At the r2SCAN meta-GGA level, a Si_Hf-Sr_Hf pair in o-hafnium dioxide (Pca21, orthorhombic) (charge -2, C1 symmetry) shows a mean distance from Si to 4 O neighbours (for the defect's Si) of 1.678 Å and a net spin moment of 0 μB.
At the HSE06 at r2SCAN's lattice level, a Si_Zn-Vac_Zn pair in zinc monoxide (ZnO) (charge 0, C1 symmetry) (remark: further local modes may be missing) shows a mean distance from Si to 4 O neighbours (for the defect's Si) of 1.653 Å.
According to RPBE at r2SCAN's lattice, a Si_In-O_i pair in bixbyite indium sesquioxide (Ia-3, cubic) (charge -1, C1 symmetry) (remark: further local modes may be missing) has a mean distance from Si to 4 O neighbours (for the defect's Si) of 1.654 Å.